Computed values

1. Hf₃Si₂ (space group P4/mbm): r2SCAN+rVV10//rev-vdW-DF2 (remark: not checked against measurements) harmonic free energy of formation at 200 °C -0.849 eV/atom, harmonic free energy of formation at 300 °C -0.845 eV/atom, harmonic free energy of formation at 400 °C -0.841 eV/atom
2. B–O bond scission by HF(aq) in the BF₂-OSi(OH)₃ cluster model of borosilicate glass, 3 added explicit waters, c(etchant) = 1 mol/L, along the associative path: LC-ωPBE-D3(BJ)/SMD//B3LYP-D4 (remark: this method missed its lab check) Gibbs energy of the reactant complex relative to the separated reactants (25 °C) 17.2 kJ/mol, Gibbs energy of the intermediate relative to the separated reactants (adduct, 25 °C) -47.7 kJ/mol, Gibbs energy of the product complex relative to the separated reactants (25 °C) -37.4 kJ/mol
3. amorphous 1:3:2 indium-gallium-zinc oxide, O atom (bonded to 1 Ga and 3 Zn; 3.20 Å from the defect) at an O vacancy (charge 0; the missing O was bonded to 1 In, 1 Ga and 2 Zn; nearest metals Ga at 1.5 Å, Zn at 1.5 Å, Zn at 2.3 Å, In at 2.7 Å and Ga at 3.4 Å): LAK on r2SCAN geometries (remark: such values missed their lab check; a learned potential made the glass) quadrupole coupling C_Q of ¹⁷O 2.52 MHz
4. hydroxylated α-cristobalite SiO₂(101) with 4.9 single silanols per nm², etch step (*O)SiF3 + HCl(g) → *OH + SiClF3(g) (HCl breaking the last Si-O back bond; once the site has reacted with 2 HF), lateral cell area of 1.63 nm²: rev-vdW-DF2//r2SCAN+rVV10 (remark: r2SCAN+rVV10 missed its lab check on barriers) activation barrier (from the adsorbed state) 1.36 eV, transition-state energy (relative to the separated reactants) 0.90 eV, reverse barrier (from the adsorbed products) 0.79 eV
5. 6-atom Pt cluster on a single sheet of h-BN, most favorable adsorption geometry found, cluster unreacted with the surface: HSE06+D3(BJ)//r2SCAN+rVV10 (remark: the same calculation in r2SCAN+rVV10 missed its lab check) binding energy per atom against isolated adatoms (positive if bound) 1.78 eV, binding energy per atom against free atoms (positive if bound) 3.27 eV, energy to split into adsorbed clusters of 4 and 2 atoms 3.36 eV
6. bare Cu(111) versus methylated amorphous SiO2 (a model of SiOCH), with 2.8 Si-CH3 and 1.4 OH per nm², initial uptake of Si2Cl6 with no inhibitor, precursor at 10 Pa: transition-state theory on optB88-vdW//r2SCAN+rVV10 (no better than guessing on published processes) (remark: r2SCAN+rVV10 missed its lab check on sticking probabilities; first steps on ideal surfaces, not a film's selectivity; one patch of a glass that a learned potential made; the slab may have a lower form; this approach missed its lab check on selectivity; uptake on Cu(111) may be too low) log10 of the uptake rate on Cu(111) over that on SiOCH (250 °C) 1.4, log10 of the uptake rate on Cu(111) over that on SiOCH (400 °C) 1.2
7. Co (space group P63/mmc), open step along [1-100] on the (0001) surface, unreconstructed, one layer high, from the vicinal (1 1 -2 10) surface with terraces 6.1 Å wide, mean of two alternating steps, mean over the Co atoms with 11 neighbours within 2.92 Å: DFT-PBEsol outward displacement from the bulk site (normal to the vicinal surface) 0.05 Å, mean change in its bond lengths from the bulk -0.2 %, centre of its occupied d states (relative to the Fermi level) -2.22 eV, atomic magnetic moment 1.63 μB
8. Al self-diffusion along the Σ19 (331)[1-10] symmetric tilt grain boundary in fcc Al: DFT-r2SCAN (remark: this method missed its lab check; may depend on the cell's width) activation energy including any defect formation (along [11-6]) 1.18 eV, activation energy in the easiest direction minus the bulk's -0.71 eV
9. fcc nickel, tin at a substitutional site (Sn_Ni): RPBE local moment on the solute -0.1 μB, change in the total moment from the defect -2.7 μB
10. aqueous ligand substitution [Ru(C₂H₇NO)(H₂O)₄]³⁺ + C₂H₇NO → [Ru(C₂H₇NO)₂(H₂O)₂]³⁺ + 2 H₂O, ligand, in any protonation state: ethanolamine: ωB97M-V/C-PCM//B3LYP-D4 with no outer waters (remark: the same calculation in ωB97M-V/SMD missed its lab check) log10 of the binding constant at 25 °C 18.4
11. Ti + Sr system (two neutral atoms in free space), lowest state found, referenced to the free atoms: scalar-relativistic Hartree-Fock (remark: not checked against measurements) interaction energy (1.2 Å apart) 62.60 eV, interaction energy (1.3 Å apart) 43.73 eV, interaction energy (1.4 Å apart) 31.06 eV, interaction energy (1.5 Å apart) 22.15 eV, interaction energy (1.6 Å apart) 15.98 eV, interaction energy (1.8 Å apart) 8.845 eV
12. gaseous In(hmds)3, hmds: bis(trimethylsilyl)amido: PBE0-D3(BJ) In-N distance (centre to ligand) 2.057 Å, intrinsic atomic orbital charge on the central In 1.10 e, Bader charge on the central In 1.68 e
13. defect-pyrochlore polymorph of AgTaO₃, vanishing stress tensor: HSE06 on r2SCAN+rVV10 geometries (remark: not checked against measurements; the defect-pyrochlore cell's phonons weren't tested) energy relative to the perovskite phase 137.4 meV per formula unit
14. aqueous [NbOF(OH)2(H2O)2], distorted octahedral, singlet: ωB97M-V/SMD//B3LYP-D4 with no outer waters Wiberg bond order from Nb to F 0.59, Wiberg bond order from Nb to oxo 1.83, lowest Wiberg bond order from Nb to hydroxide 0.80, highest Wiberg bond order from Nb to hydroxide 0.86, lowest Wiberg bond order from Nb to water 0.17, highest Wiberg bond order from Nb to water 0.27
15. gaseous Ir(SiH3)(CO)2, name: dicarbonyl(silyl)iridium: ωB97X-D3(BJ) Hirshfeld charge on the Ir atom -0.01 e, Hirshfeld charge on the silyl ligand -0.01 e, Hirshfeld charge on each carbonyl ligand 0.01 e
16. amorphous Ta2O5 with 4.7 OH per nm², reaction [C5H13O2Si]* + Ru(tmm)(CO)3 → [C5H13O2Si]Ru(tmm)(CO)2* + CO (Ru(tmm)(CO)3 = tricarbonyl(trimethylenemethane)ruthenium) at a full inhibitor layer of trimethoxy(propyl)silane (bound by Si(nPr)(OMe)3 + H* → SiC5H13O2* + CH4O; 1.6 per nm²), 1.27 nm² cell: optB88-vdW//r2SCAN+rVV10 (remark: not checked against measurements; an unconfirmed saddle; one patch of a glass that a learned potential made; the slab has a lower form) transition-state energy (relative to the separated reactants) 0.99 eV, activation barrier (from the adsorbed state) 1.88 eV